DFT results

Formula  Space group  Case  Functional  Remark  Substitution energy [eV]
Ba2Mg17  R-3m  K substituting for Ba, 1 in 4  PBEsol  -  1.3
hexagonal TiCu2  #194  Zn-on-Cu substitution (site 1 of 2), 1 of 24 replaced  r2SCAN+D3(BJ)  doubtful: it includes the strain energy of another functional's geometry  -0.3
trigonal MgScGa  #157  Cd-on-Ga substitution (next to 6 Mg and 3 Sc), 1 of 9 replaced  MS0  doubtful: it includes the strain energy of another functional's geometry  0.4
orthorhombic NiAgCu2In8  #21  Co-on-Cu substitution (next to 8 In and 2 Ni), 1 of 6 replaced  BEEF-vdW  doubtful: it includes the strain energy of another functional's geometry  0.2
trigonal In3B3P5As  #156  Ge-on-In substitution (site 2 of 3), 1 of 9 replaced  HSE06  doubtful: it includes the strain energy of another functional's geometry  0.6
tetragonal CuHf2Bi3  #115  Ge-on-Bi substitution (8-fold site), 1 of 12 replaced  r2SCAN  -  0.0
hexagonal Nb3V2N5  #187  P-on-N substitution (next to 3 Nb and 3 V), 1 of 20 replaced  r2SCAN  -  2.9
rhombohedral Ca2PtNi3  #166  Ti-on-Ca substitution, 1 of 8 replaced  HSE06  doubtful: it includes the strain energy of another functional's geometry  0.8
B20 PdAl  -  As-on-Pd substitution, 1 of 16 replaced  r2SCAN+SOC  doubtful: it includes the strain energy of another functional's geometry  2.8
monoclinic Rh8Pt3  #12  Au-on-Rh substitution (site 1 of 4), 1 of 24 replaced  optPBE-vdW  doubtful: it includes the strain energy of another functional's geometry  0.6
Co3Si  P63/mmc  W substituting for Co, 1 in 18  r2SCAN+rVV10  -  0.5
orthorhombic HfVGa  #74  Ti-on-vanadium substitution, 1 of 12 replaced  r2SCAN+SOC  doubtful: it includes the strain energy of another functional's geometry  0.0
orthorhombic PtCu3Zn4  #51  Ga-on-Zn substitution (site 2 of 2), 1 of 16 replaced  AM05  doubtful: it includes the strain energy of another functional's geometry  -0.1
monoclinic ordered LiBr0.5I0.5  #8  Cl-on-Br substitution (site 1 of 2), 1 of 12 replaced  PBEsol  -  -0.4
Cd4HgO5  C2/m  N substituting for O (next to 6 Cd), 1 in 15  r2SCAN+D3(BJ)-ATM  -  4.8
trigonal Pt2Si  #157  Pb-on-Pt substitution (11-fold site), 1 of 18 replaced  PET-OMat-S (machine-learned potential)  -  2.0
orthorhombic W3MoS6Se2  #44  Te-on-Se substitution, 1 of 4 replaced  r2SCAN+rVV10  -  1.0
D019 Ti3Al  -  Mo-on-Ti substitution, 1 of 18 replaced  SevenNet-0 (machine-learned potential)  -  -0.3
SrPd4Ag  F-43m  Ca substituting for Sr, 1 in 4  MS1  doubtful: it includes the strain energy of another functional's geometry  -0.4
monoclinic Mg2Zr3O8  #12  Sb-on-Zr substitution (site 2 of 2), 1 of 6 replaced  r2SCAN  -  7.6
trigonal Sc2InAl3N6  #164  B-on-Al substitution (site 2 of 2), 1 of 12 replaced  N12  -  3.8
CaY2Cu  P4/mmm  Li substituting for Cu, 1 in 8  PET-MAD-S 1.6 (machine-learned potential)  -  0.7
β′-MoO3  P21/c  Hf substituting for Mo (site 2 of 2), 1 in 8  PBEsol  doubtful  -0.2
monoclinic MoAl4  #8  Mg-on-Mo substitution (10-fold site), 1 of 6 replaced  MS-B86bl  doubtful: it includes the strain energy of another functional's geometry  2.1
W3MoSe8  P-6m2  Sb substituting for Se (site 4 of 4), 1 in 24  LDA  doubtful: it includes the strain energy of another functional's geometry  2.3
tetragonal ordered Ag3In0.5Al0.5  #123  Cd-on-Ag substitution (next to 8 Ag, 2 Al and 2 In), 1 of 24 replaced  HSE06  -  0.0
3R-AgInO2  -  Sb-on-In substitution, 1 of 7 replaced  HSE06  -  1.9
monoclinic AsS2  #4  Ga-on-S substitution (site 3 of 8), 1 of 16 replaced  HSE06  doubtful: it includes the strain energy of another functional's geometry  0.6
pyrite-type GeN2  #205  Au-on-Ge substitution, 1 of 8 replaced  PBEsol  doubtful  4.0
monoclinic Cs2CaCd2O4  #12  F-on-O substitution (6-fold site), 1 of 12 replaced  SevenNet-0 (machine-learned potential)  -  -1.9
BaLaPd2Sb2  P-3m1  Pb substituting for Sb, 1 in 8  PBEsol  doubtful  1.2
tetragonal Pt2PdZn4  #139  Ag-on-Zn substitution, 1 of 16 replaced  PBEsol  -  0.8